{"compound": "AgTe2Se", "space_group": "I4/mmm", "method": "MACE-MPA-0 (machine-learned potential)", "energy of formation [eV per atom]": -0.05}
{"compound": "TiNbSi4", "space_group": "F222", "method": "PBE", "energy of formation [eV per atom]": -0.56}
{"compound": "Ga3Te4", "space_group": "Fd-3m", "method": "PET-MAD-S 1.6 (machine-learned potential)", "energy of formation [eV per atom]": -0.24}
{"compound": "SbNbSe4", "space_group": "P2/m", "method": "PBE+D3(BJ)", "energy of formation [eV per atom]": -0.49}
{"compound": "Yb4SO3", "space_group": "Pm-3m", "method": "PBE", "remark": "doubtful", "energy of formation [eV per atom]": -2.46}
{"compound": "Cd2ZnS2Se", "space_group": "Imm2", "method": "MACE-MPA-0 (machine-learned potential)", "energy of formation [eV per atom]": -0.68}
{"compound": "HfZrS4", "space_group": "P2/m", "method": "PET-MAD-S 1.6+D3(BJ) (machine-learned potential)", "energy of formation [eV per atom]": -1.90}
{"compound": "MgAlInTiN4", "space_group": "P3m1", "method": "PBE", "energy of formation [eV per atom]": -0.70}
{"compound": "ordered Na0.5Li0.5TaO3", "space_group": "R3", "method": "LDA", "energy of formation [eV per atom]": -2.97}
{"compound": "ordered Sn0.5Ge0.5BiSbTe4", "system": "ultrathin sheet", "method": "SCAN", "remark": "doubtful: it includes the strain energy of another functional's geometry", "energy of formation [eV per atom]": -0.09}
{"compound": "Ag3Cu3In2", "space_group": "Pmm2", "method": "MACE-MPA-0 (machine-learned potential)", "energy of formation [eV per atom]": 0.03}
{"compound": "BaPbBiSbS6", "space_group": "Cm", "method": "PBE", "energy of formation [eV per atom]": -0.58}
{"compound": "SnGe2O6", "space_group": "C2", "method": "r2SCAN", "energy of formation [eV per atom]": -1.69}
{"compound": "ilmenite-type LiAsO3", "space_group": "R-3", "method": "SCAN", "energy of formation [eV per atom]": -1.80}
{"compound": "In5GaAsSb5", "space_group": "Cm", "method": "PET-OMat-S (machine-learned potential)", "energy of formation [eV per atom]": -0.12}
{"compound": "HfSnSe4", "space_group": "P2/m", "method": "PET-OMAD-S (machine-learned potential)", "remark": "doubtful: it includes the strain energy of another functional's geometry", "energy of formation [eV per atom]": -0.79}
{"compound": "SrAu2As2", "space_group": "P4/nmm", "method": "PBEsol", "energy of formation [eV per atom]": -0.52}
{"compound": "TiPdSi2", "space_group": "P2_1/m", "method": "PW91", "remark": "doubtful: it includes the strain energy of another functional's geometry", "energy of formation [eV per atom]": -0.46}
{"compound": "Ni4P2SbAsS4", "space_group": "P1", "method": "PBE", "energy of formation [eV per atom]": -0.31}
{"compound": "Cs3SrPb2Cl9", "space_group": "P-3m1", "method": "AM05", "remark": "doubtful: it includes the strain energy of another functional's geometry", "energy of formation [eV per atom]": -1.73}
{"compound": "ferroelectric LiNbO3", "space_group": "R3c", "method": "vdW-DF-cx", "remark": "doubtful: it includes the strain energy of another functional's geometry", "energy of formation [eV per atom]": -2.76, "measured": "formation enthalpy = -1365.2 kJ/mol (hexagonal, 298 K)"}
{"compound": "ordered Hf0.25Zr0.75SnTe4", "system": "ultrathin sheet", "method": "r2SCAN", "remark": "doubtful: it includes the strain energy of another functional's geometry", "energy of formation [eV per atom]": -0.51}
{"compound": "ordered K0.25Na0.75Ta0.5Nb0.5O3", "space_group": "P-4m2", "method": "LAK", "remark": "doubtful: it includes the strain energy of another functional's geometry", "energy of formation [eV per atom]": -2.91}
{"compound": "TiTaCAl", "space_group": "R3m", "method": "optB88-vdW", "remark": "doubtful: it includes the strain energy of another functional's geometry", "energy of formation [eV per atom]": -0.64}